DFT results

Compound & Symmetry & System & Method & Remark & Result \\
\hline
PtIn2 & Fm-3m & - & MS0 & doubtful: it includes the strain energy of another functional's geometry & formation energy -0.6 eV/atom \\
Ca2In2S5 & - & sheet, two layers, parallel, S over In & rVV10 & - & ionization energy 5.8 eV \\